Simulation summary

Crystal; Symmetry; Method; Remark; Conduction-band effective mass [mₑ]
orthorhombic H4PdSr; Immm; PBEsol; doubtful; 0.44
monoclinic barium pyrovanadate; C2/m; vdW-DF-C09; -; 2.00
Cu2ZnCl4; P-42m; r²SCAN; -; 0.36
monoclinic Ag2BaSe3Sr; Cm; r2SCAN+D3(BJ)-ATM; -; 0.20
tetragonal Br5Cs2ITi; I4mm; r2SCAN+rVV10; doubtful; 1.97
triclinic AgGaGeS3Se; P1; r²SCAN; -; 0.28
BiInF6; R-3; r²SCAN; -; 0.67
Mg2CdZnSe3S; Amm2; PBEsol; -; 0.15
trigonal Al6AsN5; P31m; PBEsol; -; 0.26
cubic F6InTa; Fm-3m; WC; -; 3.42
Zn2BN2Cl; C2/c; PBEsol; -; 0.37
monoclinic CsH4N2Rb; Pm; PBEsol; -; 0.39
monoclinic CdCl6Mg3Zn2; C2/m; r²SCAN; doubtful: it relaxed to a cell whose proportions differ from the given one's by over 8%; 0.14
triclinic AlGaIn2Se6; P1; MGGAC; -; 0.25
monoclinic Bi3Cl4ScSe4; Cm; r2SCAN+D3(BJ); -; 0.32
trigonal SeTe7Zn8; P3m1; r²SCAN; -; 0.18
Al4As3Sb; Pmm2; r²SCAN; -; 0.25
orthorhombic Br3Cl2Cs2OTa; Fmm2; LDA; -; 1.06
monoclinic AcK2Se4Y; P2/m; r²SCAN; doubtful; 0.56
rhombohedral CdO6PbSb2; R3; r2SCAN+rVV10; -; 1.21
monoclinic BeMg3S3Te; Cm; v2-sregTM; -; 0.29
Bi4SSeTe4; Cm; mTASK; -; 0.20
tetragonal AsBi2K4PSr4; I4mm; HSEsol; -; 0.20
monoclinic BaNbO6Sb; Cm; PBEsol; -; 0.74
tetragonal Mg2Se4Sn; I-42m; r2SCAN+SOC; -; 0.30
Ca3SeO6; R-3; r2SCAN+rVV10; doubtful; 0.70
tetragonal Cs4Li4STe3; I4mm; r2SCAN+D3(BJ); doubtful; 0.74
orthorhombic Cs3I4Rb; Cmmm; MS1; -; 0.38
Fr2Cs3HBr4; Cm; r²SCAN; -; 0.61
orthorhombic cadmium metatantalate; Imm2; HSE06; doubtful; 0.79
monoclinic AgHgPSe4; Pc; r²SCAN; -; 0.16
tetragonal rubidium lead iodide; I4/mcm; r²SCAN; -; 0.20